First-principles data

r2SCAN run on Mn2Nb Laves phase, neutral Mn vacancy (V_Mn) (site 2 of 2), 36-atom cell finished: N(E) within ~0.4 eV of EF = 1.291 states/eV per atom
TASK run on HfZrTaSi6 (space group P2), neutral Zr vacancy, 36-atom cell finished: N(E) within ~0.4 eV of EF = 0.288 states/eV per atom
PBEsol run on AlAu2Pd3 (space group Cmmm, No. 65), Zn-for-Pd substitution (Zn_Pd) (13-fold site), 5.56% Zn finished: N(E) within ~0.4 eV of EF = 0.303 states/eV per atom
HISS run on Ga2Sc5Si (space group Fmmm, No. 69), Nb-for-Sc substitution (Nb_Sc) (11-fold site), 1 in 20 finished: N(E) within ~0.4 eV of EF = 0.559 states/eV per atom
OFR2 run on Mg2BaSi2 (space group I4/mmm, No. 139), La-for-Ba substitution (La_Ba), 1 in 5 finished: N(E) within ~0.4 eV of EF = 0.339 states/eV per atom
HSEsol run on Nb4LiO6 (space group Pmmm, No. 47) finished: N(E) within ~0.4 eV of EF = 0.190 states/eV per atom
WC run on Pt8W (space group I4/mmm, No. 139), Ag-for-Pt substitution (Ag_Pt) (next to 10 Pt and 2 W), 1 in 24 finished: N(E) within ~0.4 eV of EF = 0.778 states/eV per atom
PBEsol run on TaMo2B2 (space group P4/mbm), C substituting for B, 1 in 12 finished: N(E) within ~0.4 eV of EF = 0.479 states/eV per atom
optB86b-vdW run on Ni4CaO8 (space group R-3m, No. 166), Au-for-Ni substitution (Au_Ni) (site 1 of 2), 1 in 8 finished: N(E) within ~0.4 eV of EF = 0.437 states/eV per atom, spin polarisation of the electronic states near the Fermi level = 40.69 %, total spin magnetic moment of the cell = 4.831 Bohr magnetons, highest spin moment of any atom = 1.355 Bohr magnetons
r2SCAN run on TiRhPdGa (space group I-4m2) finished: N(E) within ~0.4 eV of EF = 0.504 states/eV per atom
PBEsol run on SnCu2Te3 (space group Cc, No. 9) finished: N(E) within ~0.4 eV of EF = 0.246 states/eV per atom
r2SCAN run on RhIr3Si4 (space group Pm, No. 6), Ge-for-Si substitution (Ge_Si) (site 3 of 4), 1 in 16 finished: N(E) within ~0.4 eV of EF = 0.349 states/eV per atom
PBEsol run on Al2Ga8N4As5P (space group Pm, No. 6) finished: N(E) within ~0.4 eV of EF = 0.113 states/eV per atom, alloy formation enthalpy from the R3m parent compounds Ga4AlN2P3 and Ga4AlN2As3 = 3.238 meV/atom
PBEsol run on La4Ir4Zn3Pd (space group P2/m) finished: N(E) within ~0.4 eV of EF = 0.585 states/eV per atom, G_Hill = 40.22 GPa, aggregate Young's modulus Y (VRH) = 109.6 GPa, frequency of the highest optical mode at Γ in the computed cell = 245.8 cm^-1, alloy formation enthalpy from the Imma parent compounds LaIrPd and LaIrZn = -31.21 meV/atom, Poisson's ratio from the Hill-averaged bulk and shear moduli = 0.363
r2SCAN+SOC run on Ga3PdCa3Ge2 (space group P31m, No. 157), Sn-for-Ge substitution (Sn_Ge), 1 in 6 finished: N(E) within ~0.4 eV of EF = 0.328 states/eV per atom
HSE12s run on CaZn4Si3 (space group P4/mmm), As substituting for Si (5-fold site), 8.33% As finished: N(E) within ~0.4 eV of EF = 0.143 states/eV per atom
PBEsol run on WTa3C2N2 (space group Pmm2, No. 25) finished: N(E) within ~0.4 eV of EF = 0.387 states/eV per atom
r2SCAN run on TiNb2Ba3O9 (space group P-3m1, No. 164), neutral Ti-on-Nb antisite (Ti_Nb), 30-atom cell finished: N(E) within ~0.4 eV of EF = 0.242 states/eV per atom
HSE06 run on GaY8P3Se4 (space group R-3m, No. 166), neutral Se-on-P antisite (Se_P), 32-atom cell finished: N(E) within ~0.4 eV of EF = 0.261 states/eV per atom
HSE06 run on Sn2CoMg6 (space group P-62m, No. 189), neutral Sn-on-Mg antisite (Sn_Mg) (13-fold site), 27-atom cell finished: N(E) within ~0.4 eV of EF = 0.309 states/eV per atom, spin polarisation of the electronic states near the Fermi level = -0.01 %, highest spin moment of any atom = 1.763 Bohr magnetons
TM run on BiSr4Te3 (space group Pm-3m, No. 221), S-for-Te substitution (S_Te), 1 in 12 finished: N(E) within ~0.4 eV of EF = 0.515 states/eV per atom
optB88-vdW run on Co4Hf3Ge4 (space group C2/m, No. 12), W-for-Hf substitution (W_Hf) (6-fold site), 1 in 9 finished: N(E) within ~0.4 eV of EF = 0.669 states/eV per atom
GAM run on Ti2IrSi2 (space group P4/mbm), Co substituting for Ir, 1 in 8 finished: N(E) within ~0.4 eV of EF = 0.555 states/eV per atom
r2SCAN+SOC run on δ-WC finished: N(E) within ~0.4 eV of EF = 0.142 states/eV per atom
LDA run on Ag3AsSe4 (space group P-43m, No. 215) finished: N(E) within ~0.4 eV of EF = 0.452 states/eV per atom
PBEsol run on PdRh2Ti (space group P4/mmm, No. 123), neutral Ti-on-Pd antisite (Ti_Pd), 32-atom cell finished: N(E) within ~0.4 eV of EF = 0.770 states/eV per atom
GAM run on Co2CrTi (space group P4/mmm, No. 123), neutral Ti vacancy (V_Ti), 32-atom cell (remark: doubtful) finished: N(E) within ~0.4 eV of EF = 1.057 states/eV per atom, spin polarisation of the electronic states near the Fermi level = 22.39 %, total spin magnetic moment of the cell = 31.8 Bohr magnetons, highest spin moment of any atom = 2.408 Bohr magnetons
r2SCAN+SOC run on Pd7SeTe8 (space group P3m1, No. 156), close pair finished: N(E) within ~0.4 eV of EF = 0.534 states/eV per atom
HSE06 run on In4Al2N5As (space group Cm), Si substituting for Al (4-fold site), 1 in 6 finished: N(E) within ~0.4 eV of EF = 0.067 states/eV per atom
HSE06 run on PdAl (space group P213), Ge substituting for Al, 1 in 16 finished: N(E) within ~0.4 eV of EF = 0.179 states/eV per atom
PBEsol run on NiTi2ZrSi4 (space group Pm, No. 6) (remark: doubtful: the average over energy may be far from the value at the Fermi level itself, and can even change the other way) finished: N(E) within ~0.4 eV of EF = 0.589 states/eV per atom
HSEsol run on ZrSn3S7Te (space group P3m1), neutral Te-on-Sn antisite (site 3 of 3), 36-atom cell finished: N(E) within ~0.4 eV of EF = 0.144 states/eV per atom